Computed values

crystal, space group, functional, result, measured
ScMn6AlGe5, P-6m2, r2SCAN, bulk modulus K 120 GPa, -
In2AsP, P-4m2, HSE06, calculated band-gap energy 0.8 eV, -
NiAs-type CrSb, "P6₃/mmc, #194", r2SCAN, ρ_calc 6.91 g/cm^3; decomposition energy ΔE_d (compound minus competing phases) -86 meV per atom; cohesive energy 3.16 eV/atom; density of states at the Fermi level 0.41 per eV per atom, density 7.11 g/cm³
LiScSe2, R-3m, r2SCAN+rVV10, calculated minimum direct energy gap 2.26 eV, -